Computed values

PBE gives NaLaZr₂O₆ (P4/mmm) a calculated smallest direct gap of 3.368 eV.